## C-type lutetium disilicate, Se replacing Si, 1 of 6 replaced
HSE06 results
substitution energy E_sub: 8.1 eV